Formula	Symmetry	Case	Method	Result	observed
hexagonal VSi2	-	-	r²SCAN	E_form -0.47 eV/atom	formation enthalpy -125.52 kJ/mol (298 K)
LiY2Mg2AlB12	Pnma, #62	-	r²SCAN	bulk elastic modulus 166 GPa	-
TiP-type HfAs(20-21)	-	-	r²SCAN	E_surf 1.30 J m-2	-
ZnBe7O8	P-4m2, #115	temperature: 300	Boltzmann equation in the hybrid HSE06	average lattice thermal conductivity at room temperature from the Boltzmann transport equation (HSE06) 85.95 W/(m·K); lattice thermal conductivity along the least conductive direction at room temperature (BTE, HSE06) 20.36 W/(m·K); ratio of largest to smallest principal lattice thermal conductivity at room temperature from the phonon Boltzmann equation at the HSE06 level 5.83; HSE06-BTE average phonon linewidth normalized by frequency at room temperature 0.35 %; coherence (tunnelling) conductivity normalised to total κL at room temperature (HSE06 + BTE) 0.47 %	-